Ga5As4Sb [I-4], (100) surface plane, 13.6 Å film by PBEsol => calculated bandgap 0.79 eV
MoCuAl4 [I4/mmm], neutral Mo vacancy, 24-atom cell by r2SCAN => average nearest-neighbor outward relaxation at the defect site -0.046 Å, greatest distance moved by any host atom 0.080 Å
In2Al2P3As [P3m1] by LDA => calculated max. energy gap near E_F 1.154 eV, calculated E_LUMO − E_HOMO 1.154 eV
BaCoGa6 [P4/mmm] by r2SCAN+rVV10 => average DOS within approximately ±0.4 eV of the Fermi level 0.486 states/eV per atom
HgZnS2 [Pmn21] by r2SCAN => cell volume per atom 22.5 Å^3/atom
BaSrSnGeN4 [I-4] by MACE-MPA-0 (machine-learned potential) => mixing energy relative to BaSrSn2N4 and BaSrGe2N4 in the I-4 structure 8.193 meV/atom
Ca3InN3 [Cmcm], neutral N interstitial, 28-atom cell by WC => cell spin magnetic moment 0.999 μ_B
MnFe3CoNi [P4mm], (110) surface plane, 5.2 Å film by PBEsol (remark: doubtful) => maximum local spin moment 3.293 μ_B
2H delafossite YCuO2, W atom occupying a Cu lattice site, 1 in 8 by r2SCAN+rVV10 => cell spin magnetic moment 1 μ_B, maximum local spin moment 0.441 μ_B
Y4GaTeSe2 [P2/m], Al atom occupying a Ga lattice site, 1 in 4 by r2SCAN => energy of substitution 1.01 eV
Ti5Ni3 [P4/mmm] by HISS => calculated bandgap 0.00 eV
Bi2Sb2Se3Te3, free-standing 2D crystal by r2SCAN => a-axis length 4.217 Å, b 7.282 Å, thickness excluding van der Waals radii 7.664 Å